- orthorhombic C₆H₉NO₃ (Pca2₁): r2SCAN + SOC valence-band spin splitting Δv 0.00 meV, spin-orbit-induced spin splitting in the conduction band 0.00 meV
- monoclinic C₁₀H₁₀MnN₄O₁₀ (P2₁/c): r2SCAN+rVV10 electron effective mass mn* (density of states) 6.9 m_0, Nc at 300 K 4.5e+20 per cm³, separation between the lowest conduction band and the next one of the same spin 0.00 eV, E_CBM(opposite spin) − E_CBM 0.01 eV, hole density-of-states effective mass 18 m_0, effective DOS Nv (T = 300 K) 2e+21 per cm³
- GaAlBi2 (R3m): r2SCAN+rVV10 solar absorptance of an opaque sample 56 %, daylight transmittance of a 10 nm film 33 %, width of the hyperbolic region 0.00 eV, avg. Im ε_inter for λ from 800 to 2500 nm 9.8
- monoclinic Ba₂RuO₂Se₂ (C2/m): r²SCAN bandgap pressure coefficient αP 28.4 meV/GPa, calculated change in band gap per unit volumetric strain -1.52 eV, calculated rate of change of the minimum vertical gap with the natural logarithm of volume -1.58 eV, fractional change in magnetic moment per fractional change in volume 0.24, inverse volume compressibility 53.3 GPa
- orthorhombic ordered Sr₀.₅Ca₀.₅PdAl₂ (Amm2): r²SCAN number of electrons in occupied 4d states per Pd atom 9.4, Pd 4d-band center vs. EF (occupied states) -3.94 eV, number of electrons in occupied 3p states per Al atom 2.5, Al 3p-band center vs. EF (occupied states) -2.63 eV
- monoclinic Pb₂Cu(PO₄)₂ (C2/m): r2SCAN shifted to the HSE06 gap principal refractive index at 589 nm (axis inclined 11° to c) 1.79, refractive index for 589 nm light polarised at an angle of 26° to the a-axis 1.84, index of refraction along b at a wavelength of 589 nm 1.88
- trigonal FeAlF₆ (P3̄1c): r2SCAN + SOC magnetocrystalline anisotropy constant -0.16 MJ/m³, E_MCA -0.089 meV per magnetic atom
- hexagonal HfRuGa (P6̄2m): r²SCAN Bader partial charge averaged over Hf sites 1.63 e, Bader partial charge averaged over Ru sites -1.06 e, Bader partial charge averaged over Ga sites -0.58 e